monoclinic NbO2 (niobium dioxide) (space group #5); r²SCAN; unscreened Drude plasma frequency ħω_p: 1.97 eV; smallest eigenvalue of the unscreened plasma frequency tensor: 0.66 eV; lowest plasmon excitation energy: 1.64 eV; interband transition threshold: 0.47 eV; optical transparency window width ΔE above the plasmon: 0.00 eV; fraction of incident sunlight absorbed by an opaque specimen: 71 %
monoclinic NiPt5Zn6 (space group #10); r²SCAN; unscreened Drude plasma frequency ħω_p: 6.88 eV; smallest eigenvalue of the unscreened plasma frequency tensor: 6.09 eV; lowest plasmon excitation energy: 16.10 eV; plasmonic FOM (−Re ε/Im ε) at 633 nm: 0.36; fraction of incident sunlight absorbed by an opaque specimen: 35 %; visible light transmittance of a 10 nm film: 30 %